Computed values

| formula | symmetry | system | theory | result |
|---|---|---|---|---|
| orthorhombic CoRu | Cmmm | at 6 GPa | DFT (PBEsol) | unit-cell parameter a 2.682 Å; b lattice parameter 4.299 Å; lattice parameter c 4.207 Å; crystallographic density Dx 10.96 g/cc; average nearest-neighbor distance 2.495 Å; ⟨d⟩ from the Ru site to its 8 NNs 2.514 Å |
| tetragonal Fe3GaGeMn3 | P4mm | - | DFT (PBE) | net magnetic moment μ 1.49 μB per atom |
| monoclinic AsGa2In2Sb3 | Pm | -2% biaxial strain in the (100) plane | DFT-LDA | strain energy per atom 8.623 meV/atom; average in-plane stress (tensile positive) -2.441 GPa |
| monoclinic NiRuSi2 | P21 | -3% uniaxial strain along [001] | MACE-MPA-0 (machine-learned potential) | volume per atom 12.1 Å³ per atom |